1. (110)-oriented ordered PbSe<sub>0.5</sub>Te<sub>0.5</sub> surface (space group No. 10), 7.7-Å-thick slab: HSE06 specific surface energy 0.31 J/m2
2. sodium tungstate (Na<sub>2</sub>WO<sub>4</sub>) (space group No. 148): PBE0 computed band gap 6.99 eV